DFT results

Crystal	Symmetry	System	Functional	Remark	Result
calcium difluoride	Fm$\bar{3}$m	P replacing F (PF)	DD-RSH-CAM	-	Δr(P) from the lattice site, q = +1 2.50 angstrom
rhombohedral YOF	R-3m	P on F's site	r2SCAN meta-GGA	-	Δr(P) from the lattice site, q = +4 2.10 angstrom
rutile titania	P4$_{2}$/mnm	P replacing O (PO)	HSE06 hybrid DFT	this charge state isn't settled	Δr(P) from the lattice site, q = +7 1.68 angstrom